Calculated properties

HSE06//r2SCAN+rVV10 predicts that a single P adatom on monolayer MoSe$_2$ (remark: the same calculation in r2SCAN+rVV10 missed its lab check on barriers) has a hopping diffusion barrier E$_{hop}$ along the lowest-barrier direction of 0.472 eV. r2SCAN gives O interstitial in 3:2:1 (In:Ga:Zn) amorphous In-Ga-Zn oxide (site hosting a peroxo group at defect charge 0, one O bound to two In (2.13, 2.27 Å) and the other to three In (2.23, 2.25, 2.34 Å)) (remark: a learned potential made the glass; not checked against measurements, and a related check on crystals missed; one site in one model) an E(2-/0) - E$_{VBM}$ of 0.47 eV. r2SCAN with HSE06 band edges gives the argon interstitial in zircon-type HfSiO$_4$ (remark: the carriers may be the host's own; a lower state may be missing; the guest may have taken a host atom's site; the host's gap may be too narrow; the carriers probably lie mostly on the host's atoms) an E(0/2+) - E$_{VBM}$ of 1.61 eV and an E$_{CBM}$ - E(0/2+) of 5.63 eV. rev-vdW-DF2 gives the band of the C-C stretch of CH bonded to two C and Hf (the lower in wavenumber of 2 such; one mode per cell) at the reacting site after the step O-H* + O-Hf(C5H5)(NMe2)2* → (O)2Hf(C5H5)(NMe2)* + HNMe2 (earlier: HfCp(NMe2)3 binds at O-H and loses NMe2 as HNMe2) on a-SiO$_2$ (4.1 OH/nm²) (1.5 nm² per periodic cell) (remark: one small patch, and a learned potential made the glass; the product may have lower forms) an average interatomic distance in the bonds that stretch of 1.422 Å.